Meep, on r²SCAN gives Pd7Ga2O10 (P2/m) (gap: HSE06, wavelength: 227, period: 118, width: 35, height: 176) an extinction ratio of the wire grid at 227 nm of 41.8 dB and a pass-axis transmittance of the wire grid at 227 nm of 27 %.